First-principles data

Q: What does HSE06 give for Ti3Ru3Ir2RhAl3 (No. 44)?
A: The calculated band gap is 0.7 eV.

Q: What does PBEsol+DMFT give for Zr5Mo (Cmmm)?
A: The calculated band gap is 0.0 eV.

Task: estimate the LDA result for MoO2I2 (No. 9) (at the lattice parameters of MoO2Br2).
Answer: calculated band gap 0.2 eV

Task: estimate the HISS result for Ti5Ga (No. 65) (under uniaxial strain of +3% in the [001] direction).
Answer: calculated band gap 0.0 eV

Task: estimate the HSE06 result for AlNiCu4 (No. 123).
Answer: calculated band gap 0.0 eV

Q: What does evGW0@r²SCAN give for NaCaP (F-43m)?
A: The calculated band gap is 3.1 eV.

Task: estimate the HSE06 result for rock-salt MgS (No. 225).
Answer: calculated band gap 3.8 eV

Task: estimate the SOGGA result for LiYS2 (P-3m1).
Answer: calculated band gap 1.7 eV

Task: estimate the r²SCAN result for SrFe2F6 (No. 162).
Answer: calculated band gap 0.0 eV

Q: What does HSE06 give for Ti5Ru (No. 65) (under uniaxial strain of +3% in the [100] direction)?
A: The calculated band gap is 0.0 eV.

Q: What does PBEsol+D3 give for SO2 (No. 26)?
A: The calculated band gap is 4.1 eV.

Task: estimate the GW (G₀W₀@HSE06) result for Cs2NaInH6 (No. 225) (pressure: 4.5 GPa).
Answer: calculated band gap 3.6 eV